DFT results

We ran r2SCAN meta-GGA on an As dopant on an O site (2-fold site) in sanmartinite (zinc tungstate) (substitution level 1/16) and found that its total magnetization of the cell is 1 Bohr magnetons and its max. atomic spin moment ms is 0.355 Bohr magnetons.
We ran DFT (PBEsol) on a Bi dopant on a Si site (site 3 of 5) in 15R-silicon carbide (R3m) (substitution level 1/20) and found that its ΔE_sub is 6.29 eV.
When Cu6Hf2ZrAs6 (P-31m) is calculated with r2SCAN meta-GGA, the electronic DOS in a window of about ±0.4 eV centered on the Fermi energy is 0.171 states/eV per atom and the alloy formation enthalpy from the P-3m1 parent compounds Cu2HfAs2 and Cu2ZrAs2 is 0.585 meV atom⁻¹.
We ran r²SCAN+rVV10 on a neutral Mo monovacancy (next to 2 S, 2 Se and 2 Te) in Mo4SSe3Te4 (P1) (24-atom simulation cell, with respect to the elemental phases) and found that its formation enthalpy is 4.35 eV.
We ran r2SCAN meta-GGA on the Sc5CoGa4(110) surface (P4/mmm) (9.1 Å slab) and found that its surface energy is 1.35 J/m2.
When a neutral Te vacancy (7-fold site) in Sc7As2Te2 (Imm2) (33-atom cell) is calculated with DFT (PBEsol) (remark: doubtful: the average over energy may be far from the value at the Fermi level itself, and can even change the other way), the electronic DOS in a window of about ±0.4 eV centered on the Fermi energy is 1.075 states/eV per atom.
When the Y3GeTe2(100) surface (Immm) (4.2 Å slab) is calculated with HSE06 hybrid DFT, the electronic DOS in a window of about ±0.2 eV centered on the Fermi energy is 0.518 states/eV per atom.
When the (001) surface of Ni2Cu (I41/amd) (20.9 Å film) is calculated with DFT (PBEsol), the surface energy is 2.25 J/m2.
We ran AM05 on Ba3Fe3Si2TaO14 (P321) (remark: not the ground state) and found that its max. atomic spin moment ms is 3.956 Bohr magnetons.
We ran v2-sregTM on a N dopant on an O site (next to 3 Ge) in TiGeO4 (Pmmm) (12.5% N-doped) and found that its total magnetization of the cell is 1 Bohr magnetons and its max. atomic spin moment ms is 0.586 Bohr magnetons.
We ran r2SCAN meta-GGA on Sr2HfPtO6 (C2/m) and found that its unit-cell edge length a is 9.822 Å, its b-axis length is 5.659 Å and its c is 5.723 Å.
We ran DFT-LDA on Nb2CP (P6_3/mmc) and found that its electronic DOS in a window of about ±0.4 eV centered on the Fermi energy is 0.348 states/eV per atom.
When the (100) surface of SrAg2SbAs (P4/nmm) (9.2 Å film) is calculated with MS1, the electronic DOS in a window of about ±0.2 eV centered on the Fermi energy is 0.512 states/eV per atom.
We ran r²SCAN+D4+SOC on the InGa2P2Sb(010) surface (Cm) (6.2 Å slab) and found that its E_vac − E_VBM is 5.31 eV.
We ran SOGGA on the (110) surface of ZnAl (P4/mmm) (11.9 Å film) and found that its electronic DOS in a window of about ±0.2 eV centered on the Fermi energy is 0.378 states/eV per atom.
When a neutral Ga monovacancy (5-fold site) in CaIrGa3 (I4mm) (calculated in a cell of 25 atoms) is calculated with HSE12, the electronic DOS in a window of about ±0.4 eV centered on the Fermi energy is 0.364 states/eV per atom.
We ran SevenNet-l3i5 (machine-learned potential) on VCr2Mn (F-43m) (remark: without LO-TO splitting) and found that its highest phonon wavenumber at q = 0 (without LO–TO splitting) is 253 cm⁻¹.
When the (110) surface of KSrRhH6 (F-43m) (8.1 Å film) is calculated with r²SCAN+D3(BJ)-ATM, the theoretical band-gap energy is 3.23 eV.
We ran MS-PBEl on the Ag2Al(100) surface (P4/nmm) (8.6 Å slab) and found that its theoretical band-gap energy is 0.00 eV.
We ran HSE06 hybrid DFT on a Zn dopant on a Cu site in La3Cu4Al4 (I-42m) (substitution level 1/12) and found that its ΔE_sub is -0.14 eV.
When a neutral O monovacancy (site 2 of 3) in CuB2SnO6 (P-1) (30-atom simulation cell, with respect to the elemental phases) is calculated with DFT (PBEsol), the formation enthalpy is 4.75 eV.
We ran r²SCANh on Bi substituting for Nb (site 2 of 2) in Nb2GeO6 (Cc) (1 in 8) and found that its theoretical widest gap in the density of states around EF is 2.990 eV and its theoretical occupied-unoccupied gap is 2.990 eV.
When a neutral Sn monovacancy in Zr4GaSnN2 (P-6m2) (32-atom simulation cell, with respect to the elemental phases) is calculated with HSE06 hybrid DFT (remark: doubtful: it includes the strain energy of another functional's geometry), the formation enthalpy is 2.18 eV.
When the Ti4GaC2As(11-20) surface (P-6m2) (7.7 Å slab) is calculated with HSE06 hybrid DFT, the theoretical band-gap energy is 0.00 eV.
When K2CuAgHf2S6 (Amm2) is calculated with DFT (PBEsol), the formation energy from the elements is -1.25 eV atom⁻¹.
When Mn6Co6WGe5 (Cm) (dopants close together) is calculated with SevenNet-0 (machine-learned potential), the binding energy Eb of the defect pair (negative for attraction) is -0.741 eV.
When La2FeZnC (P4/mmm) is calculated with DFT (PBEsol), the bulk modulus B is 94 GPa.
We ran AM05 on the layered perovskite NaLaTiO4(100) surface (9.4 Å slab) and found that its CBM depth below vacuum is 2.03 eV.
When a Mo dopant on a Ta site in TaRh (P4/nmm) (substitution level 1/16) is calculated with r2SCAN meta-GGA, the ΔE_sub is 0.78 eV.
When the IrRh4(10-11) surface (R-3m) (6.9 Å slab) is calculated with DFT (PBEsol), the work function φ is 4.99 eV.
When neutral C on the Ni site in Y2NiCuC (P4/mmm) (30-atom simulation cell, with respect to the elemental phases) is calculated with r2SCAN meta-GGA, the formation enthalpy is 1.77 eV.
We ran vdW-DF-cx on the Mg6InBi5(010) surface (P-1) (13.1 Å slab) and found that its work function φ is 3.92 eV.